Relaxed structures from a DFT study of the reaction N-H* + PO(OMe)3 → N-PO(OMe)2* + MeOH (first ligand exchange) on β-Si3N4(0001) with 6.0 NH2 and 6.0 NH per nm²

They can include metastable forms, forms that only their symmetry keeps from distorting, and reference structures, such as a clean host or a free molecule. Many lattices were held, and may come from another functional. Learned potentials proposed many of the starting structures, and made any amorphous part.

A slab (3 C, 54 H, 69 N, 4 O, 1 P and 45 Si atoms), relaxed in r2SCAN+rVV10 with the first 60 atoms held:
176
Lattice="13.1581 0 0 -6.5791 11.3953 0 0 0 27.5" pbc="T T F"
H 10.907 0.976 6
H 6.859 1.361 6
H 1.971 1.461 6
H 4.328 4.775 6
H 0.28 5.159 6
H 8.55 5.26 6
H -2.251 8.573 6
H 6.859 8.958 6
H 1.971 9.058 6
H 4.546 1.866 6.36
H -0.657 2.727 6.36
H 9.269 3.005 6.359
H -2.033 5.664 6.36
H 5.922 6.525 6.36
H 2.689 6.803 6.359
H 4.546 9.463 6.36
H -0.657 10.323 6.36
H -3.89 10.602 6.359
N 8.772 0 7.197
Si 10.487 0.212 7.197
Si 7.731 1.379 7.197
Si 1.52 2.207 7.197
N -0.203 2.392 7.197
N 4.609 2.426 7.197
N 8.752 2.779 7.197
N 2.193 3.798 7.197
Si 3.908 4.011 7.197
Si 1.152 5.177 7.197
Si 8.099 6.006 7.197
N -1.97 6.225 7.197
N 6.376 6.191 7.197
N 2.173 6.577 7.197
N -4.386 7.597 7.197
Si -2.672 7.809 7.197
Si 7.731 8.975 7.197
Si 1.52 9.804 7.197
N -0.203 9.989 7.197
N 4.609 10.023 7.197
N -4.406 10.375 7.197
N 4.386 0 8.649
N 10.985 1.02 8.649
N 1.97 1.372 8.649
N 6.783 1.406 8.649
Si 5.059 1.591 8.649
Si -1.152 2.42 8.649
Si 9.251 3.586 8.649
N -2.193 3.799 8.649
N 4.406 4.818 8.649
N 0.203 5.205 8.649
N 8.549 5.171 8.649
Si -1.52 5.389 8.649
Si 5.427 6.218 8.649
Si 2.672 7.384 8.649
N 4.386 7.597 8.649
N -2.173 8.617 8.649
N 1.97 8.969 8.649
N 6.782 9.003 8.649
Si 5.059 9.188 8.649
Si -1.152 10.017 8.649
Si -3.908 11.183 8.649
N 8.772 0 10.128
Si 10.493 0.2 10.102
Si 7.739 1.389 10.101
Si 1.506 2.207 10.101
N -0.218 2.391 10.094
N 4.616 2.412 10.094
N 8.76 2.792 10.092
N 2.192 3.798 10.133
Si 3.914 3.998 10.101
Si 1.159 5.189 10.101
Si 8.085 6.007 10.101
N -1.961 6.212 10.094
N 6.36 6.19 10.094
N 2.182 6.59 10.094
N -4.385 7.598 10.131
Si -2.664 7.798 10.101
Si 7.738 8.987 10.101
Si 1.506 9.805 10.101
N -0.219 9.989 10.095
N 4.617 10.01 10.094
N -4.399 10.389 10.094
N 10.992 1.002 11.555
N 1.952 1.375 11.556
N 6.795 1.421 11.553
Si 5.077 1.586 11.555
Si -1.164 2.406 11.555
Si 9.247 3.6 11.553
N -2.192 3.798 11.643
N 4.41 4.802 11.555
N 0.215 5.219 11.556
N 8.532 5.174 11.554
Si -1.505 5.384 11.554
Si 5.415 6.208 11.555
Si 2.667 7.401 11.555
N 4.386 7.598 11.648
N -2.166 8.599 11.556
N 1.95 8.972 11.554
N 6.793 9.016 11.555
Si 5.073 9.186 11.557
Si -1.159 10.005 11.559
Si -3.911 11.197 11.555
N 4.386 -0.001 11.652
N -0.159 2.418 12.938
N 4.557 2.452 12.934
N 8.758 2.726 12.933
N -2.019 6.245 12.939
N 6.42 6.217 12.938
N 2.178 6.519 12.936
N -0.155 10.018 12.944
N 4.568 10.053 12.94
N -4.406 10.32 12.938
Si 10.476 0.229 13.021
Si 7.726 1.365 13.018
Si 1.535 2.21 13.015
Si 3.896 4.025 13.015
Si 1.145 5.161 13.016
Si 8.114 6.003 13.016
Si -2.685 7.818 13.013
Si 7.721 8.956 13.016
Si 1.543 9.808 13.019
N 8.773 0.001 13.166
N 2.192 3.798 13.185
N 8.77 7.594 13.179
H 4.152 1.82 13.625
H 9.516 2.674 13.615
H -0.503 3.092 13.623
H -2.458 5.611 13.61
H 2.941 6.468 13.614
H 6.085 6.903 13.616
H 4.134 9.422 13.617
H -3.636 10.249 13.605
H -0.475 10.718 13.616
N 10.894 1.132 14.431
N 6.73 1.31 14.421
N 2.081 1.368 14.432
N 4.341 4.928 14.423
N 0.143 5.096 14.426
N 8.679 5.172 14.422
N -2.248 8.729 14.414
N 6.72 8.886 14.423
N 2.121 8.976 14.412
H 1.735 0.419 14.523
H 6.088 2.084 14.529
H 5.323 5.137 14.545
H -0.548 5.827 14.534
H 1.833 8.015 14.536
H -1.278 8.988 14.532
H 6.038 9.622 14.548
H 11.868 1.331 14.606
H 8.379 4.214 14.551
H 10.398 0.865 15.272
H 7.229 1.112 15.285
H 1.919 1.894 15.282
H 3.923 4.59 15.28
H 0.642 4.914 15.287
H 8.607 5.702 15.28
H -2.657 8.411 15.283
H 7.213 8.681 15.283
H 2.089 9.495 15.28
H -2.498 11.158 15.56
H -0.054 7.858 16.405
H 5.032 0.957 16.469
C -1.991 11.358 16.501
O -0.961 10.351 16.632
O 7.728 0.38 17.213
H -2.682 11.269 17.343
C 0.413 8.004 17.381
O 1.096 9.271 17.405
H 1.175 7.244 17.548
P 0.3 10.625 17.522
H -0.343 7.957 18.169
O -0.338 10.661 18.979
H 7.414 0.775 19.809
C 0.473 11.171 20.054
H 1.322 10.507 20.236
H -0.168 11.199 20.933

A slab (3 C, 54 H, 69 N, 4 O, 1 P and 45 Si atoms), relaxed in r2SCAN+rVV10 with the first 60 atoms held:
176
Lattice="13.1581 0 0 -6.5791 11.3953 0 0 0 27.5" pbc="T T F"
H 10.907 0.976 6
H 6.859 1.361 6
H 1.971 1.461 6
H 4.328 4.775 6
H 0.28 5.159 6
H 8.55 5.26 6
H -2.251 8.573 6
H 6.859 8.958 6
H 1.971 9.058 6
H 4.546 1.866 6.36
H -0.657 2.727 6.36
H 9.269 3.005 6.359
H -2.033 5.664 6.36
H 5.922 6.525 6.36
H 2.689 6.803 6.359
H 4.546 9.463 6.36
H -0.657 10.323 6.36
H -3.89 10.602 6.359
N 8.772 0 7.197
Si 10.487 0.212 7.197
Si 7.731 1.379 7.197
Si 1.52 2.207 7.197
N -0.203 2.392 7.197
N 4.609 2.426 7.197
N 8.752 2.779 7.197
N 2.193 3.798 7.197
Si 3.908 4.011 7.197
Si 1.152 5.177 7.197
Si 8.099 6.006 7.197
N -1.97 6.225 7.197
N 6.376 6.191 7.197
N 2.173 6.577 7.197
N -4.386 7.597 7.197
Si -2.672 7.809 7.197
Si 7.731 8.975 7.197
Si 1.52 9.804 7.197
N -0.203 9.989 7.197
N 4.609 10.023 7.197
N -4.406 10.375 7.197
N 4.386 0 8.649
N 10.985 1.02 8.649
N 1.97 1.372 8.649
N 6.783 1.406 8.649
Si 5.059 1.591 8.649
Si -1.152 2.42 8.649
Si 9.251 3.586 8.649
N -2.193 3.799 8.649
N 4.406 4.818 8.649
N 0.203 5.205 8.649
N 8.549 5.171 8.649
Si -1.52 5.389 8.649
Si 5.427 6.218 8.649
Si 2.672 7.384 8.649
N 4.386 7.597 8.649
N -2.173 8.617 8.649
N 1.97 8.969 8.649
N 6.782 9.003 8.649
Si 5.059 9.188 8.649
Si -1.152 10.017 8.649
Si -3.908 11.183 8.649
Si 10.492 0.202 10.101
Si 7.738 1.391 10.101
Si 1.505 2.208 10.102
N -0.219 2.394 10.095
N 4.614 2.413 10.094
N 8.76 2.793 10.095
N 2.192 3.799 10.13
Si 3.912 3.998 10.099
Si 1.158 5.188 10.101
Si 8.086 6.007 10.101
N -1.961 6.212 10.094
N 6.361 6.189 10.094
N 2.184 6.588 10.095
N -4.386 7.598 10.129
Si -2.666 7.797 10.101
Si 7.739 8.988 10.102
Si 1.505 9.805 10.096
N -0.22 9.987 10.096
N 4.615 10.009 10.094
N -4.4 10.391 10.095
N 2.192 11.394 10.122
N 4.384 0.002 11.647
N 10.99 1.005 11.552
N 1.952 1.379 11.557
N 6.791 1.424 11.551
Si 5.075 1.589 11.556
Si -1.163 2.408 11.557
Si 9.247 3.604 11.557
N -2.192 3.8 11.647
N 4.408 4.803 11.554
N 0.217 5.227 11.557
N 8.532 5.177 11.555
Si -1.505 5.388 11.557
Si 5.42 6.204 11.556
Si 2.674 7.395 11.553
N -2.173 8.602 11.555
N 1.95 8.964 11.554
N 6.796 9.017 11.555
Si 5.077 9.186 11.553
Si -1.17 10.006 11.555
Si -3.914 11.201 11.557
N 4.39 7.596 11.651
N -0.161 2.413 12.941
N 4.574 2.453 12.943
N 8.746 2.736 12.94
N 6.423 6.216 12.94
N -2.016 6.256 12.936
N -0.163 10.013 12.937
N 4.557 10.058 12.926
N -4.406 10.325 12.94
Si 10.474 0.238 13.019
Si 7.718 1.374 13.016
Si 1.533 2.209 13.021
Si 3.897 4.018 13.013
Si 1.141 5.162 13.021
Si 8.12 6.008 13.02
N 2.188 6.528 12.956
Si -2.685 7.827 13.02
Si 7.721 8.964 13.022
Si 1.53 9.843 12.979
N 8.768 0.011 13.12
N 2.192 3.801 13.175
N 8.767 7.6 13.181
H 4.171 1.821 13.635
H 9.501 2.677 13.627
H -0.514 3.071 13.637
H -2.426 5.622 13.624
H 2.991 6.39 13.579
H 6.089 6.915 13.606
H -3.65 10.283 13.624
H -0.505 10.689 13.623
H 4.229 9.43 13.655
H 1.894 7.943 14.28
N 10.863 1.112 14.446
N 6.761 1.259 14.446
N 2.103 1.383 14.429
N 4.327 4.941 14.412
N 0.144 5.098 14.427
N 8.689 5.18 14.423
N -2.245 8.72 14.433
N 6.704 8.906 14.416
N 2.018 8.956 14.418
H 5.31 5.138 14.541
H 1.782 0.434 14.565
H 11.835 1.302 14.645
H 8.394 4.225 14.57
H -0.514 5.852 14.571
H -1.258 8.847 14.615
H 6.078 9.688 14.56
H 6.129 2.017 14.661
H 10.362 0.761 15.259
H 7.315 0.974 15.25
H 2.024 1.921 15.283
H 3.897 4.62 15.27
H 0.642 4.877 15.279
H 8.672 5.718 15.279
H -2.721 8.404 15.27
H 7.145 8.648 15.29
P 1.852 9.49 15.94
H 6.433 6.437 15.986
H -0.954 10.749 16.171
O 2.209 10.892 16.211
O 0.363 9.153 16.432
H 4.857 8.076 16.633
O 2.713 8.411 16.748
C 6.065 6.598 17.008
C -0.48 10.184 16.978
H 5.279 5.859 17.213
O 5.619 7.927 17.208
H -1.242 9.677 17.57
H 0.1 10.863 17.606
H 6.888 6.426 17.706
C 2.673 8.516 18.186
H 1.649 8.375 18.541
H 3.051 9.492 18.5
H 3.322 7.734 18.572

A slab (3 C, 54 H, 69 N, 4 O, 1 P and 45 Si atoms), relaxed in r2SCAN+rVV10 with the first 60 atoms held:
176
Lattice="13.1581 0 0 -6.5791 11.3953 0 0 0 27.5" pbc="T T F"
H 10.907 0.976 6
H 6.859 1.361 6
H 1.971 1.461 6
H 4.328 4.775 6
H 0.28 5.159 6
H 8.55 5.26 6
H -2.251 8.573 6
H 6.859 8.958 6
H 1.971 9.058 6
H 4.546 1.866 6.36
H -0.657 2.727 6.36
H 9.269 3.005 6.359
H -2.033 5.664 6.36
H 5.922 6.525 6.36
H 2.689 6.803 6.359
H 4.546 9.463 6.36
H -0.657 10.323 6.36
H -3.89 10.602 6.359
N 8.772 0 7.197
Si 10.487 0.212 7.197
Si 7.731 1.379 7.197
Si 1.52 2.207 7.197
N -0.203 2.392 7.197
N 4.609 2.426 7.197
N 8.752 2.779 7.197
N 2.193 3.798 7.197
Si 3.908 4.011 7.197
Si 1.152 5.177 7.197
Si 8.099 6.006 7.197
N -1.97 6.225 7.197
N 6.376 6.191 7.197
N 2.173 6.577 7.197
N -4.386 7.597 7.197
Si -2.672 7.809 7.197
Si 7.731 8.975 7.197
Si 1.52 9.804 7.197
N -0.203 9.989 7.197
N 4.609 10.023 7.197
N -4.406 10.375 7.197
N 4.386 0 8.649
N 10.985 1.02 8.649
N 1.97 1.372 8.649
N 6.783 1.406 8.649
Si 5.059 1.591 8.649
Si -1.152 2.42 8.649
Si 9.251 3.586 8.649
N -2.193 3.799 8.649
N 4.406 4.818 8.649
N 0.203 5.205 8.649
N 8.549 5.171 8.649
Si -1.52 5.389 8.649
Si 5.427 6.218 8.649
Si 2.672 7.384 8.649
N 4.386 7.597 8.649
N -2.173 8.617 8.649
N 1.97 8.969 8.649
N 6.782 9.003 8.649
Si 5.059 9.188 8.649
Si -1.152 10.017 8.649
Si -3.908 11.183 8.649
N 8.772 0 10.131
Si 10.493 0.201 10.101
Si 7.739 1.39 10.101
Si 1.506 2.208 10.101
N -0.219 2.391 10.094
N 4.617 2.413 10.093
N 8.76 2.793 10.095
N 2.193 3.798 10.125
Si 3.913 3.998 10.1
Si 1.159 5.188 10.101
Si 8.085 6.007 10.101
N -1.963 6.212 10.094
N 6.36 6.192 10.095
N 2.181 6.591 10.095
N -4.386 7.597 10.133
Si -2.664 7.797 10.101
Si 7.738 8.987 10.101
Si 1.506 9.804 10.1
N -0.219 9.988 10.095
N 4.618 10.01 10.094
N -4.399 10.389 10.095
N 4.386 -0.001 11.647
N 10.991 1.004 11.554
N 1.951 1.375 11.554
N 6.794 1.419 11.554
Si 5.074 1.587 11.554
Si -1.16 2.409 11.557
Si 9.248 3.603 11.555
N -2.192 3.799 11.648
N 4.412 4.801 11.551
N 0.215 5.219 11.553
N 8.533 5.176 11.555
Si -1.502 5.386 11.556
Si 5.415 6.205 11.556
Si 2.665 7.398 11.559
N -2.168 8.6 11.556
N 1.953 8.973 11.555
N 6.794 9.016 11.556
Si 5.074 9.184 11.555
Si -1.164 10.006 11.555
Si -3.913 11.2 11.556
N 4.385 7.597 11.654
N -0.158 2.413 12.94
N 4.565 2.451 12.935
N 8.754 2.728 12.938
N 6.424 6.216 12.935
N -2.014 6.252 12.938
N 2.169 6.525 12.943
N -0.159 10.018 12.94
N 4.563 10.052 12.937
N -4.407 10.325 12.94
Si 10.477 0.231 13.016
Si 7.723 1.367 13.015
Si 1.539 2.21 13.018
Si 3.896 4.023 13.014
Si 1.142 5.157 13.019
Si 8.118 6.007 13.017
Si -2.68 7.822 13.017
Si 7.725 8.96 13.015
Si 1.537 9.812 13.012
N 8.772 0.004 13.179
N 2.193 3.799 13.154
N -4.386 7.598 13.186
H 4.134 1.821 13.614
H 9.516 2.674 13.616
H -0.486 3.105 13.616
H -2.421 5.618 13.626
H 2.935 6.455 13.617
H 6.076 6.877 13.629
H 4.121 9.421 13.607
H -3.652 10.285 13.625
H -0.49 10.711 13.613
N 10.914 1.133 14.423
N 6.72 1.292 14.422
N 2.114 1.403 14.431
N 4.328 4.913 14.424
N 0.152 5.058 14.426
N 8.675 5.175 14.427
N -2.239 8.726 14.426
N 6.72 8.903 14.432
N 2.11 8.984 14.414
H 6.037 2.029 14.546
H 8.369 4.218 14.549
H -1.257 8.944 14.539
H 6.076 9.68 14.529
H 1.797 0.46 14.606
H 11.89 1.36 14.554
H 5.317 5.065 14.577
H -0.505 5.803 14.607
H 1.84 8.019 14.552
H 10.479 0.82 15.281
H 7.219 1.098 15.281
H 2.108 1.971 15.269
H 3.847 4.609 15.266
H 0.647 4.78 15.265
H 8.592 5.706 15.284
H -2.65 8.379 15.283
H 7.261 8.776 15.28
H 2.068 9.511 15.276
H 4.402 7.822 15.564
C 4.23 7.383 16.544
H 4.787 6.448 16.626
O 2.808 7.142 16.651
H 0.28 8.084 16.719
O 2.564 4.562 16.988
H 4.524 8.073 17.338
P 2.251 5.915 17.45
O 0.699 6.179 17.437
C 0.175 7.503 17.638
H -0.879 7.382 17.885
H 0.694 8.005 18.459
O 2.764 6.234 18.921
H 3.18 4.3 19.574
C 2.649 5.193 19.908
H 1.597 4.95 20.083
H 3.094 5.585 20.821

A slab (3 C, 54 H, 69 N, 4 O, 1 P and 45 Si atoms), relaxed in r2SCAN+rVV10 with the first 60 atoms held:
176
Lattice="13.1581 0 0 -6.5791 11.3953 0 0 0 27.5" pbc="T T F"
H 10.907 0.976 6
H 6.859 1.361 6
H 1.971 1.461 6
H 4.328 4.775 6
H 0.28 5.159 6
H 8.55 5.26 6
H -2.251 8.573 6
H 6.859 8.958 6
H 1.971 9.058 6
H 4.546 1.866 6.36
H -0.657 2.727 6.36
H 9.269 3.005 6.359
H -2.033 5.664 6.36
H 5.922 6.525 6.36
H 2.689 6.803 6.359
H 4.546 9.463 6.36
H -0.657 10.323 6.36
H -3.89 10.602 6.359
N 8.772 0 7.197
Si 10.487 0.212 7.197
Si 7.731 1.379 7.197
Si 1.52 2.207 7.197
N -0.203 2.392 7.197
N 4.609 2.426 7.197
N 8.752 2.779 7.197
N 2.193 3.798 7.197
Si 3.908 4.011 7.197
Si 1.152 5.177 7.197
Si 8.099 6.006 7.197
N -1.97 6.225 7.197
N 6.376 6.191 7.197
N 2.173 6.577 7.197
N -4.386 7.597 7.197
Si -2.672 7.809 7.197
Si 7.731 8.975 7.197
Si 1.52 9.804 7.197
N -0.203 9.989 7.197
N 4.609 10.023 7.197
N -4.406 10.375 7.197
N 4.386 0 8.649
N 10.985 1.02 8.649
N 1.97 1.372 8.649
N 6.783 1.406 8.649
Si 5.059 1.591 8.649
Si -1.152 2.42 8.649
Si 9.251 3.586 8.649
N -2.193 3.799 8.649
N 4.406 4.818 8.649
N 0.203 5.205 8.649
N 8.549 5.171 8.649
Si -1.52 5.389 8.649
Si 5.427 6.218 8.649
Si 2.672 7.384 8.649
N 4.386 7.597 8.649
N -2.173 8.617 8.649
N 1.97 8.969 8.649
N 6.782 9.003 8.649
Si 5.059 9.188 8.649
Si -1.152 10.017 8.649
Si -3.908 11.183 8.649
N 8.772 -0.001 10.132
Si 10.493 0.201 10.101
Si 7.739 1.39 10.101
Si 1.506 2.208 10.102
N -0.219 2.391 10.094
N 4.617 2.412 10.093
N 8.76 2.792 10.095
N 2.193 3.798 10.125
Si 3.913 3.998 10.1
Si 1.159 5.188 10.101
Si 8.085 6.007 10.101
N -1.963 6.212 10.094
N 6.36 6.192 10.095
N 2.181 6.591 10.095
N -4.386 7.597 10.133
Si -2.664 7.797 10.101
Si 7.739 8.987 10.101
Si 1.506 9.804 10.1
N -0.219 9.988 10.094
N 4.618 10.01 10.094
N -4.399 10.389 10.095
N 10.99 1.004 11.554
N 1.952 1.375 11.555
N 6.795 1.419 11.554
Si 5.074 1.586 11.554
Si -1.161 2.409 11.557
Si 9.248 3.603 11.555
N -2.192 3.798 11.648
N 4.412 4.8 11.551
N 0.215 5.22 11.553
N 8.532 5.176 11.555
Si -1.502 5.386 11.556
Si 5.414 6.205 11.555
Si 2.665 7.398 11.559
N -2.167 8.599 11.557
N 1.952 8.973 11.555
N 6.794 9.017 11.556
Si 5.074 9.184 11.555
Si -1.163 10.005 11.555
Si -3.912 11.2 11.556
N -2.193 11.394 11.646
N 4.385 7.597 11.653
N -0.158 2.412 12.94
N 4.564 2.449 12.934
N 8.754 2.728 12.938
N 6.424 6.218 12.934
N -2.014 6.252 12.939
N 2.171 6.524 12.943
N -0.159 10.019 12.94
N 4.563 10.052 12.937
N -4.406 10.326 12.94
Si 10.477 0.231 13.016
Si 7.723 1.366 13.016
Si 1.539 2.21 13.019
Si 3.896 4.022 13.013
Si 1.142 5.157 13.018
Si 8.117 6.008 13.017
Si -2.68 7.822 13.018
Si 7.726 8.962 13.015
Si 1.537 9.812 13.013
N 8.772 0.004 13.18
N 2.193 3.798 13.155
N -4.386 7.598 13.186
H 4.135 1.82 13.615
H 9.516 2.674 13.615
H -0.488 3.104 13.616
H -2.421 5.617 13.627
H 2.936 6.452 13.616
H 6.076 6.879 13.628
H 4.121 9.421 13.607
H -3.652 10.289 13.627
H -0.49 10.712 13.613
N 10.914 1.133 14.423
N 6.72 1.293 14.422
N 2.11 1.405 14.435
N 4.332 4.911 14.422
N 0.15 5.058 14.423
N 8.671 5.175 14.427
N -2.239 8.723 14.429
N 6.725 8.911 14.434
N 2.111 8.983 14.413
H 6.039 2.031 14.543
H 8.366 4.217 14.545
H 1.851 8.015 14.547
H -1.259 8.95 14.539
H 6.079 9.686 14.528
H 1.795 0.462 14.615
H 11.891 1.359 14.555
H 5.322 5.063 14.568
H -0.511 5.801 14.6
H 10.478 0.823 15.281
H 7.219 1.101 15.281
H 2.11 1.976 15.272
H 3.86 4.598 15.266
H 0.638 4.781 15.266
H 8.572 5.704 15.284
H -2.644 8.376 15.288
H 7.27 8.795 15.281
H 2.072 9.506 15.278
H 4.443 7.817 15.562
C 4.259 7.36 16.533
H 4.825 6.43 16.61
O 2.838 7.1 16.609
H 0.279 7.989 16.558
O 2.611 4.528 17.01
H 4.529 8.04 17.343
P 2.28 5.89 17.432
O 0.726 6.141 17.393
C 0.187 7.469 17.515
H -0.862 7.353 17.779
H 0.707 8.03 18.295
O 2.772 6.25 18.901
H 3.198 4.331 19.589
C 2.667 5.23 19.909
H 1.617 4.987 20.094
H 3.115 5.641 20.811

A slab (3 C, 54 H, 69 N, 4 O, 1 P and 45 Si atoms), relaxed in r2SCAN+rVV10 with the first 60 atoms held:
176
Lattice="13.1581 0 0 -6.5791 11.3953 0 0 0 27.5" pbc="T T F"
H 10.907 0.976 6
H 6.859 1.361 6
H 1.971 1.461 6
H 4.328 4.775 6
H 0.28 5.159 6
H 8.55 5.26 6
H -2.251 8.573 6
H 6.859 8.958 6
H 1.971 9.058 6
H 4.546 1.866 6.36
H -0.657 2.727 6.36
H 9.269 3.005 6.359
H -2.033 5.664 6.36
H 5.922 6.525 6.36
H 2.689 6.803 6.359
H 4.546 9.463 6.36
H -0.657 10.323 6.36
H -3.89 10.602 6.359
N 8.772 0 7.197
Si 10.487 0.212 7.197
Si 7.731 1.379 7.197
Si 1.52 2.207 7.197
N -0.203 2.392 7.197
N 4.609 2.426 7.197
N 8.752 2.779 7.197
N 2.193 3.798 7.197
Si 3.908 4.011 7.197
Si 1.152 5.177 7.197
Si 8.099 6.006 7.197
N -1.97 6.225 7.197
N 6.376 6.191 7.197
N 2.173 6.577 7.197
N -4.386 7.597 7.197
Si -2.672 7.809 7.197
Si 7.731 8.975 7.197
Si 1.52 9.804 7.197
N -0.203 9.989 7.197
N 4.609 10.023 7.197
N -4.406 10.375 7.197
N 4.386 0 8.649
N 10.985 1.02 8.649
N 1.97 1.372 8.649
N 6.783 1.406 8.649
Si 5.059 1.591 8.649
Si -1.152 2.42 8.649
Si 9.251 3.586 8.649
N -2.193 3.799 8.649
N 4.406 4.818 8.649
N 0.203 5.205 8.649
N 8.549 5.171 8.649
Si -1.52 5.389 8.649
Si 5.427 6.218 8.649
Si 2.672 7.384 8.649
N 4.386 7.597 8.649
N -2.173 8.617 8.649
N 1.97 8.969 8.649
N 6.782 9.003 8.649
Si 5.059 9.188 8.649
Si -1.152 10.017 8.649
Si -3.908 11.183 8.649
N 8.772 0 10.126
Si 10.493 0.199 10.1
Si 7.739 1.39 10.101
Si 1.506 2.207 10.101
N -0.218 2.391 10.094
N 4.616 2.413 10.094
N 8.76 2.792 10.093
N 2.192 3.798 10.134
Si 3.913 3.998 10.101
Si 1.159 5.189 10.101
Si 8.085 6.007 10.101
N -1.962 6.211 10.094
N 6.36 6.19 10.095
N 2.181 6.59 10.095
N -4.386 7.598 10.132
Si -2.665 7.797 10.101
Si 7.737 8.988 10.102
Si 1.506 9.805 10.1
N -0.219 9.988 10.094
N 4.618 10.009 10.095
N -4.398 10.39 10.095
N 10.991 1.001 11.553
N 1.953 1.375 11.556
N 6.796 1.424 11.552
Si 5.079 1.589 11.556
Si -1.164 2.405 11.554
Si 9.244 3.6 11.555
N 10.965 3.796 11.647
N 4.407 4.804 11.555
N 0.214 5.219 11.555
N 8.532 5.175 11.555
Si -1.506 5.382 11.554
Si 5.415 6.208 11.556
Si 2.666 7.4 11.556
N -2.167 8.6 11.555
N 1.952 8.972 11.553
N 6.794 9.018 11.557
Si 5.073 9.186 11.559
Si -1.161 10.006 11.555
Si -3.909 11.198 11.556
N 4.388 0.001 11.651
N 4.385 7.597 11.65
N -0.158 2.415 12.937
N 4.559 2.457 12.932
N 8.747 2.732 12.938
N -2.022 6.243 12.937
N 6.42 6.218 12.938
N 2.17 6.526 12.941
N -0.157 10.017 12.937
N 4.561 10.051 12.941
N -4.401 10.321 12.94
Si 10.471 0.229 13.016
Si 7.722 1.366 13.021
Si 1.536 2.211 13.013
Si 3.895 4.027 13.016
Si 1.142 5.162 13.016
Si 8.115 6.006 13.017
Si -2.682 7.819 13.013
Si 7.724 8.959 13.018
Si 1.54 9.81 13.013
N 8.769 0.004 13.158
N 2.19 3.8 13.186
N -4.386 7.596 13.181
H 4.166 1.824 13.628
H 9.505 2.679 13.621
H -0.502 3.094 13.617
H -2.466 5.61 13.605
H 2.93 6.477 13.621
H 6.084 6.902 13.618
H 4.132 9.424 13.624
H -3.638 10.263 13.616
H -0.484 10.716 13.607
N 10.898 1.133 14.425
N 6.726 1.289 14.415
N 2.089 1.374 14.43
N 4.337 4.928 14.425
N 0.136 5.083 14.418
N 8.679 5.176 14.425
N -2.215 8.706 14.425
N 6.723 8.889 14.425
N 2.098 8.999 14.433
H 1.751 0.424 14.532
H -0.571 5.794 14.549
H 1.789 8.042 14.54
H -1.219 8.881 14.509
H 6.04 9.625 14.55
H 11.878 1.323 14.582
H 6.087 2.048 14.6
H 8.374 4.22 14.554
H 5.319 5.137 14.551
H 10.433 0.822 15.268
H 7.108 0.866 15.254
H 1.931 1.907 15.278
H 3.913 4.599 15.283
H 0.597 4.819 15.278
H 8.605 5.711 15.281
H -2.57 8.308 15.287
H 7.219 8.688 15.283
H 1.902 9.549 15.266
H -2.214 10.871 15.579
H 0.553 6.941 16.391
C 4.321 0.015 16.526
H 4.898 0.938 16.463
H 3.286 0.228 16.784
O 0.699 10.811 16.843
H 1.594 8.193 17.107
C 0.656 7.644 17.217
O -0.478 8.532 17.156
P -0.287 10.03 17.602
O -1.753 10.586 17.608
H 0.641 7.119 18.174
O 0.047 9.855 19.139
H 7.773 0.182 19.404
C 0.382 11.034 19.891
H 6.083 0.283 19.983
H 0.695 10.693 20.875
